Formula & System & Method & Remark & ΔE$_B$(O 1s, initial state) with respect to the pristine-film O average [eV] & Initial-state contribution to the O 1s binding energy shift, referenced to the same atom with no defect present [eV] \\
\hline
amorphous InGaZnO$_4$ quenched at 270 K/ps & O atom (bonded to 3 In and 1 Ga; 3.12 Å from the defect) at interstitial H (charge -1; as a hydroxyl; nearest metals Zn at 2.6 Å, In at 2.7 Å, In at 2.7 Å, In at 2.7 Å and In at 2.9 Å) & r2SCAN & not checked against measurements; a learned potential made the glass; it may ionize in a larger cell; metals trap two of the electrons, and in HSE06 such forms are almost never as stable as charge +1; without the cell's charged background, about 0.2 eV higher per unit of positive charge; with the core hole its sign may differ & -0.02 & -0.04 \\